First-principles data

Measurements on unstrained MnSi (B20, P213) find a saturation moment per atom of 0.2 μB (spontaneous moment per Mn; helimagnetic in zero field). Within GGA-PBEsol, B20 MnSi (P2_13, cubic) (+1% biaxial strain in the (001) plane, other dimensions held) is found to have a net spin moment of 0.5 μB per atom.